Calculated properties

crystal; system; method; remark; frozen-atom removal energy (to take neutral SiH3 far away with every atom frozen) [eV]
H-modified Si(100) (13.5 H atoms/nm² added to the clean p(2×2) buckled-dimer surface); recoil ejection of SiH3 from the surface, whole SiH3 group kicked along the outward surface normal, 1 Si–Si bond to the surface, group's Si atom 0.90 Å below the topmost atom, 1.18 nm² cell, 0 K; r2SCAN+rVV10 on r2SCAN geometries; the same calculation in r2SCAN missed its lab check on differences between elements' cohesive energies; 3.08